{"formula": "non-crystalline In–Ga–Zn oxide with [In]:[Ga]:[Zn] = 2:1:2", "case": "O atom (bonded to 1 Ga and 3 Zn; 2.84 Å from the defect) at an O vacancy (charge +2; the missing O was bonded to 2 In and 1 Zn; nearest metals In at 2.3 Å, In at 2.4 Å, Zn at 2.8 Å, In at 2.8 Å and In at 3.1 Å)", "xc": "LAK on r2SCAN geometries", "remark": "such values missed their lab check; a learned potential made the glass", "quadrupole coupling C_Q of ¹⁷O [MHz]": -2.55}